Computed values

PET-OMAD-S (machine-learned potential) run on YSc2AlN4 in R3m finished: isotropic shear modulus μ (Hill approximation) = 126.6 GPa, isotropic Young's modulus in the Voigt–Reuss–Hill (VRH) scheme = 312.4 GPa, elastic constant C11 = 373.7 GPa, elastic constant C12 = 120.6 GPa, elastic constant C13 = 90.59 GPa, elastic constant C33 = 410.9 GPa